Computed values

Within RPBE on r2SCAN geometries, Rh on Ru's site in amorphous Ru80P20 (mean over sites) (remark: not checked against measurements; a learned potential made the glass; sites were chosen for an easy hop of the host's atom) is found to have a binding energy to a neighbouring Ru vacancy (positive if they attract) of 0.10 eV and a barrier to hop into a neighbouring Ru vacancy of 0.84 eV.